First-principles data

Task: estimate the harmonic transition-state theory on r²SCAN+rVV10//rev-vdW-DF2 result for the surface reaction MoO2Br2_ads → MoO2Br_ads + Br_ads on Mo(110) with 6.2 × 10¹⁴ cm⁻² of preadsorbed O (1.12 nm² surface supercell) (remark: the same calculation in rev-vdW-DF2 missed its lab check on clean surfaces' barriers; the layer rearranges into a higher form than its reference, and a lower one may exist; may be too fast, as any rise to the separated fragments isn't counted).
Answer: log10 of the reactive uptake coefficient at 300 °C, excluding site blocking by the layer 0.0

Q: What does harmonic transition-state theory on rev-vdW-DF2 give for the reaction Ru(C6H6)(chd)* → Ru(cyclo[CCHCHCHCHCH])(chd)* + H* on Ru(0001) precovered with 5.0 O per nm² (1.59 nm² cell, chd: 1,3-cyclohexadiene) (remark: this method missed its lab check on clean surfaces' barriers; any barrier to entering the layer is left out; may be too fast, as any rise to the separated fragments isn't counted)?
A: The log10 of the reactive uptake coefficient at 300 °C, excluding site blocking by the layer is 0.0.

Q: What does harmonic transition-state theory on RPBE//rev-vdW-DF2 give for the reaction Rh(cod)(Cp)* → Rh(cod)* + (Cp)* on Rh(111) precovered with 10.2 H per nm² (1.57 nm² cell, cod: 1,5-cyclooctadiene) (remark: any barrier to entering the layer is left out; the saddle is mainly another motion than the bond's breaking; may be too fast, as any rise to the separated fragments isn't counted)?
A: The log10 of the reactive uptake coefficient at 300 °C, excluding site blocking by the layer is -15.9.